| Compound | Space group | System | Method | Remark | C_Q(⁶⁹Ga) [MHz] | Spin density integrated over the atom's Voronoi cell [electrons] |
|---|---|---|---|---|---|---|
| wurtzite GaN | P63mc, no. 186 | missing Ga atom complexed with Mn incorporated on the Ga sublattice, charge +2, spin 5/2, about Cs symmetry, nucleus: Ga with 4 N at 1.93 to 1.94 Å, 4.53 Å from the atom with the most spin, mean of 2 alike | PBEsol on HSE06 geometries | a state with opposed spins is lower; the ground state is unsure; not a gapped ground state in this method | 8.33 | 0.000 |